HSE06+D3(BJ) run on NbSeSH (space group P3m1), 3/3 superlattice finished: mh* (harmonic average over directions) = 1.502 m_e, Voigt–Reuss–Hill shear modulus = 50.71 GPa, Hill Young's modulus EH = 123.1 GPa, ν (Hill average) = 0.214
PBEsol run on MgSiO₃ post-perovskite (remark: doubtful) finished: mh* (harmonic average over directions) = 1.099 m_e
r2SCAN run on ordered CuAl₀.₅Ga₀.₅O₂ (space group P2/m), 1/1 superlattice (remark: doubtful) finished: mh* (harmonic average over directions) = 1.144 m_e
MVS run on PbTlSeBr (space group R3m) finished: mh* (harmonic average over directions) = 0.317 m_e
PBEsol run on Rb₂ZrI₆ (space group Fm-3m) (remark: doubtful) finished: mh* (harmonic average over directions) = 0.780 m_e
r2SCAN-L run on YSeS (space group Pmmm), 1 + 1 superlattice finished: mh* (harmonic average over directions) = 0.482 m_e, median ħω of optical transitions = 5.113 eV
HSE06 run on ordered Na₀.₅Li₀.₅CaCl₃ (space group R3), 2/2 superlattice finished: mh* (harmonic average over directions) = 1.446 m_e
BEEF-vdW run on Rb2SrCaAs2 (space group P-4m2) finished: mh* (harmonic average over directions) = 1.134 m_e, Voigt–Reuss–Hill shear modulus = 9.32 GPa, Hill Young's modulus EH = 24.01 GPa, elastic stiffness coefficient c11 = 37.80 GPa, elastic stiffness coefficient c12 = 5.28 GPa, elastic stiffness coefficient c13 = 13.10 GPa
mBJ run on α-AgAlO₂ (remark: doubtful) finished: mh* (harmonic average over directions) = 1.211 m_e
PBEsol run on BaCaZn2Bi2H2 (space group Pm), 2 + 2 superlattice finished: mh* (harmonic average over directions) = 0.079 m_e
PBEsol run on ScInNb₂O₈ (space group P2), 1/1 superlattice (remark: doubtful) finished: mh* (harmonic average over directions) = 2.221 m_e
LDA run on ordered ZnSe₀.₅S₀.₅ (space group P-4m2), 1/1 superlattice finished: mh* (harmonic average over directions) = 0.262 m_e
PBEsol run on Li2GeSe3 (space group Cc) finished: mh* (harmonic average over directions) = 0.541 m_e
r2SCAN run on BeCd₂SSe₂ (space group Imm2) finished: mh* (harmonic average over directions) = 0.340 m_e
PBEsol run on ordered RbSr₀.₅Ca₀.₅As₀.₅P₀.₅ (space group Pmm2), 1/1 superlattice finished: mh* (harmonic average over directions) = 0.902 m_e, Voigt–Reuss–Hill shear modulus = 9.63 GPa, Hill Young's modulus EH = 25.16 GPa, highest zone-center phonon frequency of the computed cell = 226.6 cm^-1, ν (Hill average) = 0.307, polycrystalline longitudinal sound velocity = 3.293 km/s
LDA run on ordered GaP₀.₅As₀.₂₅Sb₀.₂₅ (space group I-4) finished: mh* (harmonic average over directions) = 0.133 m_e
r2SCAN run on AgAlGaS3Br (space group Cm), 1 + 1 superlattice (remark: doubtful) finished: mh* (harmonic average over directions) = 1.159 m_e
LDA run on SnPbBi₂O₄Cl₂ (space group Amm2) (remark: doubtful) finished: mh* (harmonic average over directions) = 0.907 m_e
HSE06 run on ordered In₀.₅Ga₀.₅P (space group P-42₁m), 2/2 superlattice finished: mh* (harmonic average over directions) = 0.291 m_e
r2SCAN run on BaInSnH (space group P3m1) finished: mh* (harmonic average over directions) = 0.076 m_e
PBEsol run on ordered InBr₀.₅Cl₀.₅ (space group Pmmm), 3/3 superlattice (remark: doubtful) finished: mh* (harmonic average over directions) = 0.234 m_e
PBEsol run on NaCuZrS₃ (space group Cmcm) (remark: doubtful) finished: mh* (harmonic average over directions) = 0.498 m_e
r2SCAN run on Sr₄AgAuO₄F₂ (space group C2/m) (remark: doubtful) finished: mh* (harmonic average over directions) = 8.262 m_e
LDA run on Na₂GeO₃ (space group Cmc2₁) finished: mh* (harmonic average over directions) = 3.056 m_e
PBEsol+D3(BJ) run on In2SeS (space group P2/m), 1 + 1 superlattice finished: mh* (harmonic average over directions) = 0.467 m_e
r2SCAN run on ordered Sc₀.₅Al₀.₂₅Ga₀.₂₅N (space group Pm), 2/2 superlattice (remark: doubtful) finished: mh* (harmonic average over directions) = 1.648 m_e
HSE06 run on AgScS₂ (space group I-42d) (remark: doubtful) finished: mh* (harmonic average over directions) = 1.462 m_e
LDA run on In2SeSH2 (space group Pm), 2 + 2 superlattice (remark: doubtful: it relaxed to a cell whose proportions differ from the given one's by over 8%) finished: mh* (harmonic average over directions) = 0.994 m_e
MS-PBEl run on CeSnO₄ (space group P4/mmm), 1/1 superlattice (remark: doubtful) finished: mh* (harmonic average over directions) = 1.435 m_e
PBEsol run on LiLa₂AuO₂Te₂ (space group P-4m2) finished: mh* (harmonic average over directions) = 0.364 m_e
MS1 run on PNCl2 (space group Cmc21) (remark: doubtful) finished: mh* (harmonic average over directions) = 5.282 m_e
TM run on zincblende ZnS (space group F-43m) finished: mh* (harmonic average over directions) = 0.382 m_e [measured: hole mass = 0.59 m_e (zincblende, 300 K)]